{"compound": "ScCoFeGe2", "space_group": "I-4m2", "system": "-2.25% biaxial strain in the (001) plane", "method": "DFT (LDA)", "calculated band gap Eg [eV]": 0.00}
{"compound": "orthorhombic CdSbP", "space_group": "I2_12_12_1, orthorhombic", "system": "using the CdAsP cell parameters", "method": "DFT-HSE06", "calculated band gap Eg [eV]": 0.73}
{"compound": "IrCoSi2", "space_group": "P21", "method": "HSE12", "calculated band gap Eg [eV]": 0.00}
{"compound": "orthorhombic YBi3O4Se2", "space_group": "Amm2, orthorhombic", "method": "DFT-HSE06", "calculated band gap Eg [eV]": 2.16}